First-principles data

* Ca3InO in Pm-3m, neutral In vacancy, 35-atom cell, from the pure elements: MACE-MPA-0 (machine-learned potential) formation energy 1.87 eV